Simulation summary

## NbMo4 (No. 69)
DFT (r2SCAN) results
lattice constant a: 3.177 Å
b lattice parameter: 4.508 Å
c: 22.42 Å
crystal density: 9.861 g/cm3
average nearest-neighbor distance ⟨dNN⟩: 2.719 Å
minimum distance between any two atoms: 2.709 Å

## Cs2CdGeS4 (I-4)
PBEsol+D3(BJ) results
calculated Eg: 2.17 eV

## ScPd9Ag2 (No. 123)
SG4 results
density of electronic states g(E) within roughly 0.4 eV on either side of the Fermi level: 0.894 states/eV per atom

## Ag6Al (No. 148)
DFT (r2SCAN) results
lattice constant a: 7.633 Å
c: 7.059 Å
crystal density: 9.430 g/cm3
average nearest-neighbor distance ⟨dNN⟩: 2.822 Å
mean Ag–neighbor distance (12 nearest neighbors): 2.887 Å

## Sc3RhGaAl2SnGe (No. 6)
rev-vdW-DF2 results
remark: doubtful: it includes the strain energy of another functional's geometry
ΔEf: -0.73 eV/atom

## SrCa4Ag2 (P21/m)
hybrid DFT (HSE06) results
density of electronic states g(E) within roughly 0.4 eV on either side of the Fermi level: 0.688 states/eV per atom

## Sr2Ba3CdPb2Te8 (No. 12)
DFT (LDA) results
remark: doubtful
reciprocal of the direction-averaged inverse hole effective mass: 0.474 mₑ

## Cd4ZnSe4S (No. 1)
PET-OMat-S (machine-learned potential) results
transverse elastic wave velocity in the polycrystal: 1.868 km s⁻¹
elastic Debye temperature θD: 206.1 K

## Mg2BrI3 (No. 6)
PET-MAD-S 1.6+D3(BJ) (machine-learned potential) results
G_VRH: 11.02 GPa
Hill-averaged Young's modulus: 27.23 GPa
Poisson's ratio νH in the Hill approximation: 0.235

## Ag2TeCl6 (No. 148), freestanding sheet, 2 ML
rev-vdW-DF2 results
reciprocal of the direction-averaged inverse hole effective mass: 2.060 mₑ

## Ta2MoS5Se (No. 8), freestanding sheet, 1-layer
r2SCAN+D3(BJ) results
cleavage energy Ecl: 0.47 J/m^2

## Hf2AlC MAX phase (No. 194), (11-20) facet, thickness t = 8.1 Å
N12 results
calculated Eg: 0.00 eV